DFT results

Formula  Symmetry  Functional  Remark  Formation energy [eV/atom]
In2BPAs2  Pm  r2SCAN+rVV10  doubtful: it includes the strain energy of another functional's geometry  0.0